| formula | space group | system | method | remark | result |
|---|---|---|---|---|---|
| AuI6Tl | No. 12 | - | MACE-MPA-0 (machine-learned potential) | - | mean atomic volume 46.7 Å³/atom |
| Cd5Pd4 | No. 139 | - | PBEsol | - | mean atomic volume 17.0 Å³/atom |
| (101)-oriented H2Hf2Pd surface | No. 139 | 6.1 Å film | HSE06 | - | near-Fermi-level density of states (DOS, window half-width ≈ 0.2 eV) 0.406 states/eV per atom |
| Ag2CoSc3 | No. 65 | - | SevenNet-l3i5 (machine-learned potential) | - | lowest Γ-point phonon frequency excluding acoustic modes (imaginary reported as negative) -28.19 cm^-1 |
| Cu2S4SnZn | No. 82 | Te_Zn defect, 1 in 4 | DD-r2SCANH | - | theoretical largest gap near EF 1.027 eV; theoretical energy gap between occupied and unoccupied states 1.027 eV |
| Ti7Nb3Ga3Sb3 | P-62m | neutral Ga-on-Sb antisite, 32-atom cell, from the pure elements | AM05 | doubtful: it includes the strain energy of another functional's geometry | formation enthalpy 0.17 eV |
| TiNbMoCo | Imm2 | (100) surface, 9.6 Å film | r2SCAN | - | vacuum work function 3.98 eV |
| (100)-oriented AsRh2SiSr surface | No. 107 | 6.2 Å film | PBEsol | - | vacuum work function 3.82 eV |
| CsKSnZn | No. 11 | Sn_i^0 defect, 32-atom cell, from the pure elements | HSE06 | - | formation enthalpy 1.22 eV |
| FeNaO2 | No. 7 | Sn_Fe defect, 1 in 8 | PBEsol | doubtful: it relaxed to a cell whose proportions differ from the given one's by over 8% | net μ_spin per cell 4 Bohr magnetons; largest local spin magnetic moment μ_spin 3.314 Bohr magnetons |
| MgO10V4 | No. 38 | Cr_V defect (8-fold site), 25% Cr | PBEsol | - | near-Fermi-level density of states (DOS, window half-width ≈ 0.4 eV) 0.246 states/eV per atom; spin polarization around the Fermi energy 35.66 %; net μ_spin per cell 2.217 Bohr magnetons; largest local spin magnetic moment μ_spin 0.632 Bohr magnetons |
| Hg3STe2 | Cmc21 | (010) surface, 11.5 Å film | LDA | - | electron affinity χ 4.94 eV |
| CaRhP | I41md | (110) surface, 10.2 Å film | r2SCAN+SOC | - | vacuum work function 3.73 eV |
| CoITe | No. 12 | 2D form, 2 layers | HSEsol | - | theoretical E_gap 1.35 eV |
| SiTi5 | No. 155 | V_Si^0 defect, 24-atom cell, Ti-rich | LDA | doubtful: it includes the strain energy of another functional's geometry | formation enthalpy 2.56 eV |
| (10-10)-oriented Cu5In4Ni3 surface | No. 164 | 7.4 Å film | HSE06 | - | vacuum work function 4.35 eV |